a free-standing (101) film of 6 cation layers cut from tetragonal (P42/nmc) HfO2, indexed on a 3.6 × 3.6 × 5.2 Å cell, bare, doped with 2 Sm for Hf and 1 O vacancy per 45 Å² cell, dopants in the second cation layer; LDA on r2SCAN+rVV10 geometries (remark: the same calculation in r2SCAN+rVV10 missed its lab check; the doped film is only metastable; the doped film is only metastable with the dopants in the middle); segregation energy from the film's middle (negative if favorable) -0.474 eV per Sm